Task: estimate the r2SCAN result for orthorhombic Cr₃AlB₄ in Pmmm.
Answer: shear modulus G 194 GPa and elastic modulus 451 GPa

Q: What does the Boltzmann equation for a metal (on r²SCAN's electron-phonon coupling, with PBEsol's spin-orbit correction) give for Sc6Bi5Te in C2/m?
A: The r2SCAN electron mean free path at 300 K, including any spin-orbit correction is 12.5 nm, the phonon-limited electrical resistivity at 300 K (r2SCAN, including any spin-orbit correction) is 26.06 micro-ohm cm, the 300 K resistivity of 8-nm-wide square nanowires from r2SCAN, corrected for spin-orbit interaction where applicable is 66.0 micro-ohm cm, the τ_Drude (300 K, r2SCAN, SOC-corrected where applicable) is 22.5 fs, the maximum-to-minimum directional resistivity ratio is 1.05 and the phonon-limited resistivity along the most conductive direction at 300 K is 25.36 micro-ohm cm.

Q: What does r2SCAN give for the (110) surface of AgMg2AlSe4 in I-42m?
A: The surface energy σ is 0.50 J/m².

Q: What does r2SCAN give for cubic Cu₂ZnSi in Fm-3m?
A: The ΔH_f is 0.11 eV/atom.

Task: estimate the Ziman's formula (on r²SCAN's electron-phonon coupling, with PBEsol's spin-orbit correction) result for Ta3W2Os in P-3m1 (spin-orbit: if heavy).
Answer: temperature coefficient of the phonon-limited resistivity at 300 K (r2SCAN, with any spin-orbit correction) 0.365 % per K

Q: What does HSE06 give for monoclinic AlSi₃C₃N in Pm?
A: The calculated minimum vertical gap between the valence and conduction bands is 4.29 eV.

Q: What does r2SCAN give for orthorhombic ScAu₂ in Imma?
A: The calculated bandgap energy is 0.00 eV.

Q: What does HSE06 give for hexagonal barium hexagallate in P6₃mc?
A: The calculated minimum vertical gap between the valence and conduction bands is 4.14 eV, the mass density is 6.31 g/cm3 and the E_compound − E_competing phases is 11 meV atom⁻¹.

Task: estimate the r2SCAN result for the orthorhombic HoFeCo (101) surface in Imma.
Answer: electron work function 2.81 eV

Q: What does r2SCAN give for orthorhombic Mg₆Rh₅Au in Cmmm?
A: The atomic volume is 15.1 A^3/atom.

Q: What does r2SCAN give for orthorhombic Sr₂Ni₃Ge₅ in Ibam?
A: The unscreened plasma frequency ω_p from the r²SCAN functional is 3.59 eV, the r2SCAN square-wire resistivity ρ (w = 8 nm, T = 300 K) is 55.2 micro-ohm cm, the phonon-limited resistivity at 77 K from the Ziman formula (r2SCAN) is 7.12 micro-ohm cm, the Drude scattering time τ at 300 K is 9.7 fs, the temperature coefficient of the phonon-limited resistivity at 300 K in r2SCAN is 0.354 % per K and the r2SCAN electrical resistivity anisotropy ratio (max/min) is 1.26.

Q: What does r2SCAN give for orthorhombic TaAl₂ in Pnma?
A: The ΔH_f is -0.32 eV/atom.

Task: estimate the r2SCAN result for tetragonal CuCd₄Se₅ in I-4m2.
Answer: mass density 5.59 g/cm3, E_compound − E_competing phases 44 meV atom⁻¹, atomisation energy per atom 2.69 eV/atom and DOS(E_F) 0.27 per eV per atom

Task: estimate the r2SCAN result for tetragonal V₂Al in I4/mmm.
Answer: atomic volume 14.1 A^3/atom

Task: estimate the r²SCAN+U result for monoclinic ZnFe₂Sb₂O₈(OH)₂ in P2₁/c.
Answer: net magnetic moment μ 0.00 μB per atom

Task: estimate the r2SCAN result for tetragonal DyAuTl₂ in I4/mmm.
Answer: superconducting gap variation over the Fermi surface (r2SCAN) 18 %, r2SCAN superconducting coherence length in the clean limit 360 nm, clean-limit London penetration depth (r2SCAN) 50 nm, λ_ep⟨(ħω)²⟩ with the r²SCAN functional 39 meV² and ω_log (r2SCAN) 6.1 meV